First-principles data

Crystal; System; Method; Remark; Result
pristine cobalt (0001) substrate; "surface Co atom (bonded to 9 Co, and to Si of the adsorbate; 0.1 Å below the adsorbate-free surface's top heavy atom) beside reacted SiCl4 (split into Cl2Si (on Co) and 2 × Cl (on Co)), adsorbed at a surface density of 1.19 × 10¹⁴ per cm²"; r2SCAN on r2SCAN+rVV10 geometries; other products may be lower; "Bader charge of Co (ground state) -0.34 e; Bader charge of Co (with the core hole, counting its charge) -0.35 e; local spin moment of Co (ground state) 1.37 μB; local spin moment of Co (with the core hole) 0.26 μB"
adsorbate-free (111) surface of CoSi₂ with Si/Co/Si as its top three atomic layers; "surface Co atom (bonded to 7 Si, and to Se of the adsorbate; 0.4 Å below the adsorbate-free surface's top heavy atom) beside intact adsorbed H2Se, adsorbed at a surface density of 0.91 × 10¹⁴ per cm²"; r2SCAN on r2SCAN+rVV10 geometries; at best metastable, as a reacted form is lower; "Bader charge of Co (ground state) -0.73 e; Bader charge of Co (with the core hole, counting its charge) -0.50 e"